Calculated properties

Within DFT (r2SCAN), ScTiBe2Si2 in P-3m1, No. 164 is found to have a states at the Fermi level per eV per atom of its element (Sc 3d) of 0.66, a states at the Fermi level per eV per atom of its element (Ti 3d) of 0.92 and a states at the Fermi level per eV per atom of its element (Si 3p) of 0.11.
Sc2Zr3Fe2 in C2/m was studied in DFT (r2SCAN), where its states at the Fermi level equals 0.80 per eV per atom.
Within r2SCAN+rVV10, Ti5Te6Se2 in C2/m, No. 12 is found to have a mean Bader charge (Ti) of 1.46 e, a mean Bader charge (Te) of -0.88 e and a mean Bader charge (Se) of -1.02 e.
Sn-119 Moessbauer spectrometry of Ca4Sn3GeN8 in R-3m, No. 166 was studied in DFT (r2SCAN), where its isomer shift against CaSnO3 or SnO2 (Sn) equals 0.66 mm/s, its quadrupole splitting (Sn) equals -0.18 mm/s, its field gradient Vzz (Sn) equals 2.13 ×10²¹ V/m² and its field gradient's asymmetry (Sn) equals 0.09.